Calculated properties

bare Mo(110) as against amorphous HfO2 with 6.7 × 10¹⁴ OH/cm², initial uptake of tetrakis(dimethylamido)hafnium after the inhibitor pyridine (100 Pa; a layer with a one-molecule gap in each cell wherever it stays), precursor partial pressure 10 Pa / transition-state theory on r2SCAN+rVV10 (no better than guessing on published processes) (remark: this method missed its lab check on sticking probabilities; first steps on ideal surfaces, not a film's selectivity; one patch of a glass that a learned potential made; this approach missed its lab check on selectivity; uptake on Mo(110) may be too high) / log10(R_Mo(110)/R_HfO2) for uptake at 150 °C -11.9 / log10(R_Mo(110)/R_HfO2) for uptake at 250 °C -11.6 / log10(R_Mo(110)/R_HfO2) for uptake at 350 °C -11.3
missing O atom near the interface of a HfSiO4 film on Si(001), interface no. 2, lower (001) face of Si/amorphous HfSiO4, 5.7 Å from the interface into the HfSiO4, site coordinated by 2 Si / r2SCAN (remark: one site in one model; one charge is only metastable; not converged with the cell's size; a lower structure may be missing; the same calculation in HSE06 missed its lab check) / +2/0 trap level above the silicon valence band edge -0.42 eV
gas-phase dissociative ionization e⁻ + MePO3H2 → CH3PO2OH⁺ (rearranged) + H + 2 e⁻, parent molecule: methylphosphonic acid / r2SCAN-D4//ωB97X-D3(BJ) (remark: not checked against measurements) / thermochemical onset at 0 K 12.51 eV
low-density non-crystalline InGaZnO4 (mass density 5.53 g/cm³), non-defective / r2SCAN (remark: such values missed their lab check, which had only other elements; a learned potential made the glass) / site- and sample-averaged magnitude of the quadrupolar coupling C_Q for ¹¹⁵In (8 quenched samples) 206 MHz / minimum over 8 quenched structures of the average absolute quadrupolar coupling C_Q for ¹¹⁵In 188 MHz / highest per-sample mean magnitude of the ¹¹⁵In nuclear quadrupole coupling constant C_Q across 8 quenched samples 226 MHz / scatter (1σ) of the mean size of the quadrupole coupling C_Q of ¹¹⁵In (over 8 quenched samples) 12 MHz
methylated a-SiO2 (SiOCH model) with 2.8 Si-CH3 and 1.4 OH per nm², reaction O-H* + GeH4 → O-GeH3* + H2, 1.45 nm² surface unit cell, gas-phase pressure of 10 Pa / transition-state theory on ωB97M-V//r2SCAN+rVV10 (remark: r2SCAN+rVV10 missed its lab check on sticking probabilities; one patch of a glass that a learned potential made; the slab may have a lower form) / Arrhenius activation energy referenced to the adsorbed state at 250 °C 2.10 eV / decadic logarithm of the rate coefficient in s⁻¹ for reaction out of the adsorbed state at 250 °C -8.8 / log10(k_−1/s⁻¹) for the reverse step at 250 °C -11.0 / log10 of the reaction probability per impingement at T = 250 °C -20.5
(0001) surface of β-Si3N4 covered by 6.0 NH2 and 6.0 NH per nm², reaction N-H* + CoCp2 → N-Co(C5H5)* + CpH (first ligand exchange), 1.50 nm² surface cell / HSE06-D3(BJ)//r2SCAN+rVV10 with a ωB97M-V cluster correction (remark: r2SCAN+rVV10 missed its lab check on barriers; a spin crossing wasn't calculated; its electronic state is in doubt) / transition-state energy relative to the adsorbed state 2.24 eV / transition-state energy relative to the separated reactants 1.68 eV / reverse activation energy from the adsorbed products 0.43 eV / energetic span of the reaction path, desorption included (largest rise from any state to a later one) 2.24 eV
the gas-phase reaction InEt2 → InEt + Et / CCSD(T)//PBE0-D3(BJ) (remark: not checked against measurements) / ΔH_diss(298 K) of the bond 85.5 kJ mol⁻¹
hydroxylated monoclinic HfO2(-111), with 2.3 terminal OH and 2.3 bridging OH per nm², band of the bend of OH bonded to two Hf (the lower in wavenumber of 2 such; one mode per cell) at the reacting site before the step OH* + aniline → NHPh* + H2O, 1.3 nm² cell / rev-vdW-DF2 (remark: such values missed their lab check in r2SCAN+rVV10) / harmonic vibrational frequency 947 cm⁻¹
dissociation of adsorbed PF2 into adsorbed PF and F on the Ni/Si-terminated NiSi(111) surface / r2SCAN+rVV10//rev-vdW-DF2 (remark: the same calculation in rev-vdW-DF2 missed its lab check; the surface itself rearranges) / E_TS − E_IS, with the adsorbed reactant as initial state 0.38 eV
bare Cu(111), ordered monolayer of the phosphonic acid C2H7O3P (R-PO(OH)2 → RPO3H* + ½ H2, R = ethyl), 4.55 molecules per nm², 1 per cell / rev-vdW-DF2 (remark: this kind of calculation missed its lab check) / monolayer height, measured from the uncoated surface's highest atom to the molecules' highest atom with H omitted 5.5 Å
single Zr atom on freestanding h-BN monolayer with a 21.8° tilt grain boundary of pentagon-heptagon (5-7) pairs containing B-B bonds, transition state for permeation through the layer / r2SCAN+rVV10 / E_def of the sheet 8.84 eV
HfSi (space group #62), Hf_i / RPBE (remark: the same calculation in r2SCAN missed its lab check on diffusion in compounds; its lowest form is Hf on Si's site plus Si interstitial; a lower path may exist) / migration energy E_m (∥ c) 1.86 eV / Q∥c (formation plus migration), stoichiometric crystal at 300 °C 9.23 eV / migration energy along c, referenced to the lowest-energy metastable state on the migration path 0.30 eV
F⁻ production by DEA to gas-phase MoF5Cl with MoF4Cl as the neutral fragment / ωB97M-V//ωB97X-D3(BJ) (remark: not checked against measurements) / thermochemical onset at 0 K -0.13 eV
GaN (wurtzite), Sr content 8.33% and Ti content 8.33% of cation sites, fully relaxed, single Ga40Sr4Ti4N48 SQS / r2SCAN+rVV10 / effective coordination number around Ga 3.9 / average bond distance of Ga to its bonded neighbors 1.952 Å / effective coordination number around Sr 4.0 / average bond distance of Sr to its bonded neighbors 2.384 Å / effective coordination number around Ti 4.0 / average bond distance of Ti to its bonded neighbors 1.951 Å
an O vacancy in amorphous Ga-Zn oxide (Ga:Zn = 1:1), 162-atom sample no. 7 / r2SCAN + transition-state theory (remark: a learned potential made the glass; not checked against measurements) / E_a of defect diffusion in charge state +2, 100–400 °C 1.56 eV / log10 of the diffusion pre-exponential factor D_0 in cm²/s, charge state +2, 100 to 400 °C -1.5
P2* cracking to 2 atomic P* on a CoAl(110) slab with an Al/Co mixed termination / rev-vdW-DF2 (remark: this method missed its lab check; the saddle has no imaginary mode on a rigid slab) / E_TS − E_IS, with the adsorbed reactant as initial state 0.17 eV
amorphous Ga-Zn oxide (Ga:Zn = 2:1), Zn atom (bonded to 4 O at 1.90 to 2.07 Å), defect-free, quenched sample 2 / HSE06 on r2SCAN geometries (remark: such values missed their lab check; a learned potential made the glass) / ⁶⁷Zn quadrupole coupling constant (C_Q) -18.0 MHz
WHCp adsorbed on W(110) / RPBE//rev-vdW-DF2 (remark: the same calculation in rev-vdW-DF2 missed its lab check) / energy of formation from W(s), CH4(g) and H2(g) 5.27 eV
gas-phase dissociation SiCl2(thf) → SiCl2 + THF, thf: tetrahydrofuran / PBE0-D3(BJ)//ωB97X-D3(BJ) (remark: not checked against measurements) / bond dissociation energy (BDE) at 0 K 0.81 eV
HfSiO4 (space group I41/amd), Al on Si's site next to interstitial H, charge 0, C1 symmetry, atom: the defect's H, with 1 O and 1 Hf as neighbours / r2SCAN / on-site force constant along the stiffest axis (all other atoms fixed) 40.0 eV/Å² / middle eigenvalue of the on-site force-constant matrix with all other atoms held fixed 4.77 eV/Å² / on-site force constant along the softest direction (all other atoms fixed) 1.98 eV/Å² / harmonic ZPE(H) − ZPE(D) 91 meV
adsorbed TiBr4 on the distorted bare c-TaN(100) surface, molecularly adsorbed at 0.65 per nm² / vdW-DF2 (remark: the thin slab distorts; the surface is metastable, as it has a lower form) / shortest adsorbate–surface Ti–Ta distance 2.90 Å
conversion of adsorbed H2O and adsorbed fluorine into adsorbed HF and adsorbed OH on Ir(211) / optB88-vdW//rev-vdW-DF2 (remark: the same calculation in rev-vdW-DF2 missed its lab check; the saddle is mainly another motion than the bond's breaking) / reaction barrier referenced to the separately adsorbed reactants 0.28 eV
the gas-phase reaction GeCl2(OiPr)2 → GeCl(OiPr)2 + Cl / a collision-limit estimate on PBE0-D3(BJ) (remark: not checked against measurements) / log10 k_∞ (s⁻¹), upper bound, 200 °C -24.9 / log10 k_∞ (s⁻¹), upper bound, 300 °C -17.5 / log10 k_∞ (s⁻¹), upper bound, 400 °C -12.3
gaseous TaO2Cl⁺, doublet, cation of: chlorodioxotantalum / ωB97X-D3(BJ) / shortest distance from the central tantalum atom to a ligand oxygen atom 1.686 Å / maximum Ta–O distance (central atom to ligand) 1.841 Å / d(Ta–Cl) 2.224 Å / Cl–Ta–O angle 108 ° / θ(O–Ta–O) 97 °